Computed values

formula  system  method  remark  energy barrier to migrate 10 Å from the most stable site [eV]
an extra Ir atom in amorphous Sc2O3  charge 0, mean over cells  DFT (r2SCAN)  not checked against measurements; a learned potential made the glass  2.14
Ni interstitial in a-SiBCN with 8% H  total charge 0, sample mean over the set of cells  PBEsol on r2SCAN geometries  not checked against measurements; the glass is a bond-switching model; the guest binds to a flaw of the glass in some cells; a lower path may be missing  2.58
single Ge impurity in OSG (SiCOH) with a CH3/Si ratio of 1  total charge 0, sample mean over the set of cells  PBEsol on r2SCAN geometries  not checked against measurements; the glass is a bond-switching model; a lower path may be missing  2.65
amorphous Hf2Si2O5N2 with one added Ru atom  total charge +1, sample mean over the set of cells  DD-PBE0 on r2SCAN geometries  not checked against measurements; a learned potential made the glass; a lower path may be missing; an electronic state is unsure  2.39
an extra Y atom in amorphous Ta2O5  charge +3, mean over cells  DD-PBE0 on r2SCAN geometries  not checked against measurements; a learned potential made the glass  2.78
amorphous Si2N2O with one added Sr atom  total charge 0, sample mean over the set of cells  HSE06 on r2SCAN geometries  not checked against measurements; a learned potential made the glass; the guest binds to a flaw of the glass in some cells; a lower path may be missing; the glass settles at the lowest site, which raises the barrier  4.26
an extra Ir atom in amorphous MgSiO3  charge +1, mean over cells  r2SCAN+rVV10 on r2SCAN geometries  not checked against measurements; a learned potential made the glass  2.63
amorphous InGaZnO4 with one added Hf atom  total charge +4, sample mean over the set of cells  DD-PBE0 on r2SCAN geometries  not checked against measurements; a learned potential made the glass; a lower path may be missing  4.48
an extra Ni atom in amorphous GeO2  charge 0, mean over cells  HSE06 on r2SCAN geometries  not checked against measurements; a learned potential made the glass; charge or spin leaves the guest in some cells; an electronic state is unsure  2.48
amorphous TeO2 with one added Co atom  total charge 0, sample mean over the set of cells  DD-PBE0 on r2SCAN geometries  not checked against measurements; a learned potential made the glass  2.16
Ni atom added to borophosphosilicate glass (3 B : 2 P : 14 Si)  total charge 0, sample mean over the set of cells  r2SCAN+rVV10 on r2SCAN geometries  not checked against measurements; the glass is a bond-switching model; an electronic state is unsure  1.78